Simulation summary

an additional Cl atom in a-TaC (in one cell, at the highest saddle of the easiest endless path, with nearby atoms Ta 2.36, Ta 2.39, Ta 2.44, C 2.50, C 2.50, Ta 2.86, Ta 2.97 Å away) was studied in r²SCAN (remark: a learned potential made the glass; no mode is imaginary here, as the unstable one also moves the host), where its Cl vib. freq. (lowest of 3, fixed host) equals 290 cm^-1, its Cl local vibrational mode (LVM) frequency (middle of three, fixed host) equals 311 cm^-1 and its Cl vib. freq. (highest of 3, fixed host) equals 382 cm^-1.
subsurface Cl_i in Rh(111) (Cl in its lowest-energy position at 2.15–4.3 Å depth, 1.8 atoms nm⁻²) was studied in rev-vdW-DF2 (remark: metastable, as a structure with a displaced host atom lies over 1 eV lower), where its frozen-host frequency of the lowest-lying of the three vibrational modes of the chlorine atom equals 376 cm^-1, its median of the three chlorine vibration frequencies in the rigid-lattice approximation equals 379 cm^-1 and its frozen-host frequency of the hardest of the three vibrational modes of the chlorine atom equals 423 cm^-1.
an additional Cl atom in a-Ta$_{50}$Si$_{20}$N$_{30}$ (in one cell, at the most stable site, with nearby atoms Ta 2.54, Ta 2.60, N 2.72, Ta 2.77, Ta 2.87, N 2.88, Ta 2.88, N 2.92 Å away) was studied in r²SCAN (remark: a most stable site has a host atom moved to another place, and a lower one may have been missed; a learned potential made the glass), where its Cl vib. freq. (lowest of 3, fixed host) equals 167 cm^-1, its Cl local vibrational mode (LVM) frequency (middle of three, fixed host) equals 247 cm^-1 and its Cl vib. freq. (highest of 3, fixed host) equals 281 cm^-1.
Within r²SCAN, an additional Cl atom in a-TiN (in one cell, at the highest saddle of the easiest endless path, with nearby atoms Ti 2.23, Ti 2.39, Ti 2.46, Ti 2.54, N 2.55, Ti 2.66, Ti 2.76 Å away) (remark: a learned potential made the glass; no mode is imaginary here, as the unstable one also moves the host) is found to have a Cl vib. freq. (lowest of 3, fixed host) of 196 cm^-1, a Cl local vibrational mode (LVM) frequency (middle of three, fixed host) of 355 cm^-1 and a Cl vib. freq. (highest of 3, fixed host) of 420 cm^-1.